Simulation summary

Within DFT-r2SCAN, RbK2RhH6 (#225) is found to have a maximum hydrogen nuclear quadrupole resonance (NQR) frequency of 0.064 MHz.

Within DFT-r2SCAN, LaCuGaAl (#160) is found to have a maximum aluminum nuclear quadrupole resonance (NQR) frequency of 0.142 MHz.

Within r2SCAN+U, SrLa3Mn4O12 (#229) is found to have a maximum oxygen nuclear quadrupole resonance (NQR) frequency of 1.30 MHz.

BaPd3Rh4O12 (#204) was studied in DFT-r2SCAN, where its maximum oxygen nuclear quadrupole resonance (NQR) frequency equals 1.87 MHz.